| Formula | Case | Functional | Remark | EB(In 3d5/2) (adsorbate-free surface E_vac = 0, calibrated to one experimental line) [eV] |
|---|---|---|---|---|
| bare bixbyite In2O3(111) | surface In atom (bonded to 5 O, and to O of the adsorbate; 0.9 Å below the adsorbate-free surface's top heavy atom) beside intact adsorbed iPrOH, coverage 0.56 per nm² | PBEsol ΔSCF on r2SCAN+rVV10 geometries | its calibration, in a metal, may not carry over | 449.25 |